DFT results

Formula	Space group	System	expt.	Theory	Remark	Result
Au2S6TeV3	P-62m	constrained to the Ag2V3S6Te lattice	-	vdW-DF-cx	doubtful: the average over energy may be far from the value at the Fermi level itself, and can even change the other way	electronic density of states near the Fermi level (within about 0.4 eV) 0.449 states/eV per atom
macedonite (lead titanate)	-	-	-	r2SCAN	-	reciprocal of the direction-averaged inverse hole effective mass 0.521 m0
Al3C3Sc	P63/mmc	uniaxially strained by -1% along [0001]	-	HSE03	doubtful: the step to a band edge, which was taken from another method's bands, may not hold here	calculated minimum direct band gap 2.171 eV
InAs	C2/m	-	InAs (F-43m): band gap 0.35 eV (298 K)	PBEsol+D3(BJ)	-	calculated band-gap energy 0.0 eV